Simulation summary

ωB97X-D3(BJ) predicts that gaseous Zr(NMe2)3(O2CH)⁻ (doublet, anion of: tris(dimethylamido)(formato)zirconium) (remark: the ion is at best metastable) has a largest N-Zr-O angle of 150 degrees and a O-Zr-O angle of 55 degrees.